1. 88SiO2·12ZrO2 glass: r²SCAN+rVV10 (remark: a learned potential made the glass) mass density (ρ) 2.44 g/cm³